Computed values

At the DFT (PBE) level, wurtzite CuCl ((0001) plane strained biaxially by +1%) shows a strain energy E_s of 0.595 meV atom⁻¹ and an average in-plane stress (σ_xx + σ_yy)/2 (tensile > 0) of 0.638 GPa.
According to MACE-MPA-0 (machine-learned potential), AlHfC2 (space group R-3m) (biaxially strained by +2% in the (0001) plane, cell otherwise fixed) has a strain energy E_s of 14.20 meV atom⁻¹ and an average in-plane stress (σ_xx + σ_yy)/2 (tensile > 0) of 9.705 GPa.
At the PBE+D3(BJ) level, Mo3TiS8 (space group P-6m2) ((0001) plane strained biaxially by -2%) shows a strain energy E_s of 12.45 meV atom⁻¹ and an average in-plane stress (σ_xx + σ_yy)/2 (tensile > 0) of -5.657 GPa.
At the GFN1-xTB (tight binding) level, Al2GaAs3 (space group P3m1) (uniaxially strained by +0.8% along [1-100]) shows a strain energy E_s of 0.346 meV atom⁻¹ and a uniaxial normal stress (compression negative) of 0.622 GPa.
At the DFT (PBE) level, ScInNP (space group P3m1) ((0001) plane strained biaxially by +1.5%) shows a strain energy E_s of 4.389 meV atom⁻¹ and an average in-plane stress (σ_xx + σ_yy)/2 (tensile > 0) of 2.396 GPa.
At the Tersoff (force field) level, GeSi5 (space group Pmma) (uniaxially strained by -1.6% along [010]) shows a strain energy E_s of 2.302 meV atom⁻¹ and a uniaxial normal stress (compression negative) of -2.226 GPa.
According to SevenNet-0 (machine-learned potential), ReCrSr2O6 (space group Fm-3m) ((111) plane strained biaxially by -1.2%) has a strain energy E_s of 2.500 meV atom⁻¹ and an average in-plane stress (σ_xx + σ_yy)/2 (tensile > 0) of -2.722 GPa.
At the PBE+D3(BJ) level, W4Se7Te (space group P3m1) (+2% biaxial strain in the (0001) plane) shows a strain energy E_s of 10.75 meV atom⁻¹ and an average in-plane stress (σ_xx + σ_yy)/2 (tensile > 0) of 4.148 GPa.
According to DFT (PBEsol), B2 CsBr (biaxially strained by +2.4% in the (110) plane, cell otherwise fixed) has a strain energy E_s of 4.457 meV atom⁻¹ and an average in-plane stress (σ_xx + σ_yy)/2 (tensile > 0) of 0.765 GPa.
At the PET-OMat-S+D3(BJ) (machine-learned potential) level, trigonal Se (space group P3221) (-3.6% biaxial strain in the (10-10) plane) shows a strain energy E_s of 9.331 meV atom⁻¹ and an average in-plane stress (σ_xx + σ_yy)/2 (tensile > 0) of -1.604 GPa.
According to rigid-ion Morse (force field), AlGdO3 (space group R-3c) (uniaxially strained by +2% along [1-100]) (remark: doubtful: the cells may differ in a second way, such as a distortion that only some of them made, so their differences needn't come from the stated change) has a strain energy E_s of -0.685 meV atom⁻¹ and a uniaxial normal stress (compression negative) of 3.703 GPa.
According to DFT (PBE), Al2BiScO6 (space group R3) (uniaxially strained by +0.8% along [1-100]) has a strain energy E_s of 0.481 meV atom⁻¹ and a uniaxial normal stress (compression negative) of 1.988 GPa.